Computed values

| Crystal | Space group | Case | Functional | Result |
|---|---|---|---|---|
| Y2Pt6Al | C2/m | -1.5% biaxial strain in the (001) plane | r2SCAN meta-GGA | DOS within ~0.2 eV of E_F 0.434 states/eV per atom; energy relative to the unstrained structure 8.250 meV atom⁻¹; mean biaxial stress (tension positive) -5.056 GPa |
| trigonal Ba₂PbS₃ | P3̄m1 | 17% unlike-species pairs, P3m1 ordering | PET-OMat-S (machine-learned potential) | E − E(P3̄m1 order, 33% unlike pairs) 0.562 meV atom⁻¹ |